Simulation summary

Zr2Ti4TaMoGe4 (space group I4mm) was studied in PBEsol, where its bulk modulus K equals 159 GPa.
Within SevenNet-0 (machine-learned potential), Rb2AgHoF6 (space group P4/mmm, tetragonal) is found to have an isotropic aggregate VS of 1.742 km/s and a Debye temperature from elastic wave velocities of 213.3 K.
Cd5BeS3Se3 (space group P3m1, trigonal) was studied in MS1 (remark: doubtful: it includes the strain energy of another functional's geometry), where its ΔHf equals -0.63 eV per atom.
SrEu4Mg (space group P4/mmm, tetragonal) was studied in PBEsol, where its bulk modulus K equals 17 GPa.
Within r²SCAN, Sc6SnTe4S (space group C2/m, monoclinic) is found to have a cell volume per atom of 24.2 A^3/atom.
Within MS2, PtPd2Tl (space group P4/mmm) (+1.6% biaxial strain in the (001) plane) is found to have a calculated bandgap of 0.00 eV.
Within r²SCAN, FeCo2Ga (space group Fm-3m) (+1.6% biaxial strain in the (001) plane) is found to have a calculated density of 8.751 g/cm³, a nearest-neighbor distance averaged over all atoms of 2.467 Å, a d_min(Fe–first shell) of 2.467 Å, a longest Fe–X distance (X = first-shell neighbor) of 2.467 Å and a strain perpendicular to the (001) plane of -1.729 %.
C4H4N8O2 (space group P21/c, monoclinic) (+2.4% [001] uniaxial strain) was studied in HSE06+D3, where its longest N–X distance (X = first-shell neighbor) equals 1.407 Å and its average lateral strain equals -1.022 %.
Within LDA, Cu2HgSiS3Se (space group Cm) is found to have a ΔHf of -0.47 eV per atom.
Within HSE06, In5GaP2As4 (space group P4mm, tetragonal) (1.5 GPa) is found to have a calculated bandgap of 0.00 eV.
Within MACE-MPA-0 (machine-learned potential), ScTiPbN (space group P-3m1, trigonal) (P-3m1 ordering, 0% unlike pairs) is found to have a cell volume per atom of 16.7 A^3/atom.
Ca2PdIrIn (space group Pmmn, orthorhombic) (Pmmn ordering, 100% unlike pairs) was studied in r²SCAN, where its cell volume per atom equals 22.5 A^3/atom.